Computed values

Within HSE06 on r²SCAN geometries, an In atom (bonded to 7 O; to 6 O without the defect; 3.12 Å from the defect) at interstitial H (charge -1; as a hydroxyl; nearest metals Zn at 2.6 Å, In at 2.8 Å, Ga at 2.8 Å, In at 2.8 Å and Zn at 2.9 Å) in a-In–Ga–Zn–O with cation ratio In:Ga:Zn = 3:1:2 (remark: such values missed their lab check, which had only other elements; a learned potential made the glass; it may ionize in a larger cell; metals trap two of the electrons, and in HSE06 such forms are almost never as stable as charge +1; the sign means little, as η is near 1) is found to have a quadrupole coupling C_Q of ¹¹⁵In of -219 MHz. Within HSE06 on r²SCAN geometries, an In atom (bonded to 6 O at 2.12 to 2.26 Å) in amorphous In-Zn oxide (In:Zn = 2:1) (defect-free, quenched sample 4) (remark: such values missed their lab check, which had only other elements; a learned potential made the glass) is found to have a quadrupole coupling C_Q of ¹¹⁵In of 133 MHz.